formula; symmetry; system; theory; remark; result
hexagonal gallium(III) nitride; -; pair made of Mn replacing Ga and a N interstitial, charge +1, spin 2, about Cs symmetry, nucleus: Ga with 4 N at 1.93 to 1.96 Å, 3.22 Å from the atom with the most spin, mean of 2 alike; r²SCAN on HSE06 geometries; "a state with opposed spins is lower; not HSE06's ground state; the isotropic part lacks core polarization; in a test radical the isotropic part was over 25% off the all-electron value"; "⁶⁹Ga isotropic hyperfine coupling 18.5 MHz; ⁶⁹Ga anisotropic hyperfine parameter b (A∥ = a + 2b) 1.22 MHz"
a bilayer of GaSe-type GaInSe2 (Se-In-Ga-Se from the bottom) on GaSe-type GaInSe2 (Se-Ga-In-Se from the bottom) sliding from AbbA BccB to AbbA CaaC stacking; -; sites lettered from the bottom, anions in capitals; optB86b-vdW; not checked against measurements; "in-plane lattice parameter a constrained to the monolayer value 3.893 Å; change in the electrostatic potential offset (upper vacuum plateau minus lower) 24.0 mV; switchable out-of-plane polarization P_2D (half the absolute change in dipole per area) 0.106 pC/m; 2D elastic stiffness constant C11 of the monolayer 60.9 N/m; 2D elastic stiffness constant C12 of the monolayer 15.4 N/m"
tantalum metal (Ta); Im-3m, no. 229; Ar trapped at a vacancy, Ar adjacent to 9 Ta; DFT (r2SCAN); not checked against measurements; "ZPE-uncorrected E_bind(Ar_i–vacancy) with attraction taken as positive 4.41 eV; Eb of interstitial Ar to the vacancy (with ZPE, Eb > 0 for attraction) 4.43 eV"
ordered GeSe0.25S0.75; P-1, no. 2; Nb replacing Ge, alloy with ordered site occupancy, 2i crystallographic site with 3 adjacent sulfur atoms, 2.44 Å away on average; hybrid DFT (HSE06); -; "Nb–S nearest-neighbour bond length for charge +2 2.46 Å; Nb off-site displacement, q = +2 0.47 Å; Nb–S nearest-neighbour bond length for charge +1 2.49 Å; Nb off-site displacement, q = +1 0.56 Å; Nb–S nearest-neighbour bond length for charge 0 2.52 Å; Nb off-site displacement, q = 0 0.78 Å"
CH3CHCHC(CH3)O on η2-CuAl(001) with mixed Al/Cu termination (cell axes ordered b < c < a); -; -; detailed balance with unit sticking on rev-vdW-DF2; this method missed its lab check on binding energies; "log10 of the rate constant for desorption in s⁻¹ at 200 °C -10.6; log10 of the rate constant for desorption in s⁻¹ at 300 °C -5.5; log10 of the rate constant for desorption in s⁻¹ at 400 °C -1.9"
bare Al(111); -; "Co atom (in C6H5CoO; bonded to 6 C, and to 3 Al of the surface) of the adsorbed product of the step CoCp(CO)2 → Co(C5H5)(CO)* + CO*, coverage 0.91 per nm²"; PBEsol ΔSCF on r²SCAN+rVV10 geometries; "not checked against measurements; the product may have lower forms; less sure for a transition metal in a compound"; core-level Co 2p3/2 binding-energy shift (relative to Co bonded to 7 C in gaseous CoCp(CO)2, after adding the adsorbate-free surface's work function) -3.15 eV
diniobium nitride (Nb2N); P-31m, no. 162; interstitial Ge atom; optB86b-vdW on r²SCAN geometries; "not checked against measurements; a lower, disordered structure isn't counted; it pushes an atom of N off its site"; dissolution energy of Ge, referenced to bulk Ge 4.05 eV
SiH2Cl2 adsorbed on fluorinated rutile GeO2(110), with 5.6 terminal F and 5.6 bridging F per nm²; -; coverage 0.93 per nm², reacted: split into SiHFCl2 (with F from the surface, unbound) and H (on Ge), 1 Si-H bond opened; r²SCAN+rVV10; "not checked against measurements; depends on the slab's thickness; other products may be lower"; E_ads for reactive adsorption from the gas phase (negative if exothermic) -1.27 eV
a single W adatom on Zr(0001); -; -; r²SCAN+rVV10; "this method missed its lab check on barriers; the program warned about an electronic state; functionals disagree on its spin; the slab's magnetism may be an artefact"; surface exchange barrier 0.450 eV
phosphorus substituted for scandium at the coincidence-site-lattice (CSL) interface of Al3Sc(111) and Ti(0001); -; Γ = 1/0.87 atoms/nm², 1:4 interface supercell, twisted by 0°, Ti lattice strained -1.6% and -1.6%; DFT (r2SCAN); "not checked against measurements; an idealized interface, with no sites tried inside the Ti; the conductor would break within itself first"; segregation energy to the Ti free surface created by fracture, relative to a substitutional solute in bulk Al3Sc (negative if bound) -2.45 eV
iridium (Ir); Fm-3m, no. 225; solute Mn on the (111) surface, unreconstructed vicinal (332), close-packed B-type steps (triangular microfacet), terrace width 12.5 Å, one Mn per 8.1 Å of step length, Mn adatom at an hcp terrace site; DFT (PBEsol); -; atomic magnetic moment of manganese 3.8 μ_B
a-In-Ga-O (cation ratio In:Ga = 1:2); -; "O atom (neighbours Ga at 2.01 Å (which has 5 O), Ga at 2.07 Å (4 O), Ga at 2.11 Å (3 O), In at 2.17 Å (6 O); 2.64 Å from the defect) at an O vacancy holding one H (charge 0; as H on metal; the missing O was bonded to 3 Ga; nearest metals Ga at 1.6 Å, Ga at 1.9 Å, Ga at 2.3 Å, In at 3.3 Å and In at 3.7 Å)"; DFT (r2SCAN); "a learned potential made the glass; it may ionize in a larger cell; this form is never the stable one in HSE06"; "s-orbital spin population in the atom's PAW sphere 0.015 electrons; atomic p spin population (PAW sphere) 0.090 electrons"
gaseous WF3Cl3; -; name: trichlorotrifluorotungsten; G0W0@ωB97X-D3(BJ)//ωB97X-D3(BJ); not checked against measurements; "ionization energy of occupied level 7, counted from the highest, degenerate levels grouped 14.2 eV; ionization energy of occupied level 8, counted from the highest, degenerate levels grouped 15.2 eV; ionization energy of occupied level 9, counted from the highest, degenerate levels grouped 15.8 eV; ionization energy of occupied level 10, counted from the highest, degenerate levels grouped 16.0 eV; ionization energy of occupied level 11, counted from the highest, degenerate levels grouped 16.2 eV; ionization energy of occupied level 12, counted from the highest, degenerate levels grouped 16.7 eV"
a-Ga-Zn-O (cation ratio Ga:Zn = 1:1); -; "Ga atom (bonded to 4 O; 3.20 Å from the defect) at interstitial H (charge -1; as a hydroxyl; nearest metals Zn at 2.4 Å, Ga at 2.5 Å, Ga at 2.6 Å, Zn at 2.7 Å and Ga at 3.0 Å)"; LAK on r²SCAN geometries; "such values missed their lab check; a learned potential made the glass; metals trap two of the electrons; includes a lasting rearrangement of the glass; the sign means little, as η is near 1"; C_Q (e²qQ/h) of ⁷¹Ga -25.7 MHz
chlorinated monoclinic HfO2(-111), with 9.2 Cl per nm²; -; reaction Hf(CF3COO)3* + Cl* → Hf vacancy + HfCl(CF3COO)3(g) at a top Hf atom (originally bonded to 4 O and 3 Cl), 1.31 nm² cell; r²SCAN+rVV10; "not checked against measurements; includes the strain of a crowded layer; may include a rearrangement of the surface"; etch product desorption energy 3.31 eV
amorphous In-Ga-Zn-O (In:Ga:Zn = 3:1:2); -; "O atom (bonded to 3 In and 1 Zn; 3.81 Å from the defect) at interstitial H (charge -1; as a hydroxyl; nearest metals Ga at 2.3 Å, Zn at 2.5 Å, In at 2.6 Å, In at 2.8 Å and Zn at 2.8 Å)"; DFT (r2SCAN); "not checked against measurements; a learned potential made the glass; it may ionize in a larger cell; metals trap two of the electrons, and in HSE06 such forms are almost never as stable as charge +1; without the cell's charged background, about 0.2 eV higher per unit of positive charge; with the core hole its sign may differ"; "initial-state O 1s core-level binding energy shift relative to the O average in the defect-free film -0.06 eV; initial-state O 1s core-level shift (CLS) from the same atom's binding energy in the pristine structure 0.02 eV"
Al_1 on bare monoclinic ZrO2(-111); -; -; transition-state theory on PBEsol with r²SCAN+rVV10's prefactor; the same calculation in r2SCAN+rVV10 missed its lab check on barriers; "hopping rate per path in the easiest direction at 25 °C 0.0060 s⁻¹; hopping rate per path in the easiest direction at 100 °C 7.0 s⁻¹; hopping rate per path in the easiest direction at 250 °C 22000 s⁻¹; hopping rate per path in the easiest direction at 400 °C 2e+06 s⁻¹"
GaAlSb2; P-4m2; Mn on Al's site, an ordered alloy; DD-RSH-CAM; -; "Mn–Sb nearest-neighbour bond length for charge 0 2.72 Å; Mn off-site displacement, q = 0 0.01 Å; Mn–Sb nearest-neighbour bond length for charge -1 2.73 Å; Mn off-site displacement, q = -1 0.01 Å"
gaseous TeOF3; -; name: trifluorooxotellurium; binary-encounter-Bethe (BEB) theory on G0W0 levels//ωB97X-D3(BJ); this method missed its lab check; maximum total electron-impact ionization cross section 8.67 Å²
wurtzite Al0.67Sc0.33N(0001) thin-film capacitor with its top and bottom Mo(110) electrodes shorted together; -; 8 cation planes thick, ordered alloy with zigzag chains of the rarer cation, bcc Mo strained to fit the film, abrupt single-domain model, with 1/3 H added for each outermost cation at its top interface, polarized away from the top interface; TASK on r²SCAN+rVV10 geometries; not checked against measurements; out-of-plane electric field in the film (negative when opposite to the polarization) 1.9 MV/cm
single Pt atom adsorbed on the H-passivated Si(100)-2×1 surface with one H per dimer atom; -; any adsorbate–surface reaction included; DFT (PBEsol); "the same calculation in r2SCAN+rVV10 missed its lab check; an atom lies within the surface; it reacts with the surface, and a lower structure may well be missing; the program warned about an electronic state"; adatom adsorption energy vs. free atom, sign chosen so that positive means bound 5.96 eV
reaction SiH2I2* → SiHI2* + H* on Si-terminated MnP-type RhSi(011) (axes b < a < c) precovered with 4.4 CH2CHCH2 per nm²; -; cell cross-section 1.58 nm^2; r²SCAN+rVV10//rev-vdW-DF2; "the same calculation in rev-vdW-DF2 missed its lab check on clean surfaces' barriers; the barrier may be too low, as DFT didn't follow the whole path"; "activation energy from the adsorbed reactant 1.21 eV; transition-state level on the energy profile, with the gas-phase reactant as zero 0.70 eV"
amorphous In-Ga-Zn oxide (In:Ga:Zn = 1:3:2); -; Ga atom (bonded to 5 O at 1.81 to 2.35 Å), defect-free, quenched sample 6; DFT (r2SCAN); "such values missed their lab check; a learned potential made the glass; the sign means little, as η is near 1"; "C_Q (e²qQ/h) of ⁷¹Ga -19.2 MHz; asymmetry ηQ of the quadrupole coupling tensor 0.96"
SiH3(NMe2) adsorbed on fluorinated bixbyite Y2O3(111), with 9.3 F per nm²; -; undissociated, 0.52 molecules/nm²; r²SCAN+rVV10; one of several forms of this termination; "net Bader charge of the adsorbate 0.09 e; change in vacuum level on adsorption 0.19 eV"